Calculated properties

SevenNet-0 (machine-learned potential) gives InSn [Pmmn] a V/N of 28 Å3/atom.

r²SCAN+rVV10 predicts that ZrMo$_2$SiC$_4$ [P3m1] has a V/N of 13 Å3/atom.

r²SCAN+rVV10 gives P$_4$N$_6$O [Pnnm] a computed maximum bandgap in the neighbourhood of the Fermi energy of 5.125 eV and a computed E$_{LUMO}$ − E$_{HOMO}$ of 5.125 eV.

r²SCAN predicts that Cs$_3$H$_2$F [I4/mmm] has a V/N of 30 Å3/atom.

r²SCAN gives a neutral Ge vacancy (site 3 of 6) in SnSiGe2 [Pmm2] (32-atom cell) (remark: doubtful) a net μ$_{spin}$ per cell of 0.000 μB.

r²SCAN predicts that a (11$\bar{2}$0)-oriented FeCo$_6$Pd surface [P3m1] (3.8 Å thick layer) has a specific surface energy of 2.2 J/m^2.

GGA-PBEsol gives Ba3Pd2Zn4 [C2/m] a density of states N(E) averaged over approximately E$_F$ ± 0.2 eV of 0.634 states/eV per atom, a Hill-averaged shear modulus G$_H$ of 12.45 GPa, an aggregate Young's modulus Y (VRH) of 33.93 GPa, a ν$_H$ of 0.362, a speed of sound (longitudinal, polycrystalline) of 3.019 km s⁻¹ and a polycrystalline transverse sound velocity of 1.403 km s⁻¹.

r²SCAN gives the (101) surface of NiSi [P4/mmm] (10.1 Å film) a specific surface energy of 0.6 J/m^2.

WC predicts that a neutral Sr vacancy in BaSrAu4 [P6/mmm] (24-atom cell) has a density of states N(E) averaged over approximately E$_F$ ± 0.4 eV of 0.282 states/eV per atom.

GGA-PBEsol gives a (110)-oriented TiTaNbRh surface [F$\bar{4}$3m] (6.7 Å thick layer) (remark: doubtful) a density of states N(E) averaged over approximately E$_F$ ± 0.2 eV of 1.191 states/eV per atom.

r²SCAN+rVV10 gives a (100)-oriented SrCo$_2$GeP surface [I4mm] (3.8 Å thick layer) a density of states N(E) averaged over approximately E$_F$ ± 0.2 eV of 0.694 states/eV per atom.

MS1 gives CrP$_2$ [C2/m] a density of states N(E) averaged over approximately E$_F$ ± 0.2 eV of 0.179 states/eV per atom.

HSE06 predicts that a (101)-oriented film of Lu$_2$BiO$_2$ (thickness: approx. 7 Å, indexing: ordered cell) (remark: doubtful) has a workfunction of 2.8 eV.

GGA-PBEsol predicts that a neutral Co vacancy (8-fold site) in TiIr2Co3Al2 [P-4m2] (32-atom cell, from the pure elements) has a defect formation energy of 1.1 eV.

r²SCAN gives Ti2WCo [P4/mmm] a density of states N(E) averaged over approximately E$_F$ ± 0.4 eV of 0.787 states/eV per atom, a spin polarisation of the electronic states near the Fermi level of 10.49 % and a maximum local spin moment of 1.201 μB.

r²SCAN predicts that Pb substituting for Si (site 11 of 11) in Ge5Si11 [Cm] (1 in 22) has a substitutional energy of 1.3 eV.